Calculated properties

| crystal | functional | remark | ΔEr (each adsorbed species calculated separately) [eV] |
|---|---|---|---|
| bond scission of adsorbed SiICH2CHCH2 that gives CH2CHCH2* and SiI* on the Si-terminated (111) surface of CoSi2 | r2SCAN+rVV10//rev-vdW-DF2 | not checked against measurements | -0.21 |
| the reaction Mo((CH3)3CN)* + O* → Mo(CH3C(CH2)(CH3)N)* + OH* on Mo(321) | RPBE//rev-vdW-DF2 | this method puts whole depositions too far uphill | 0.80 |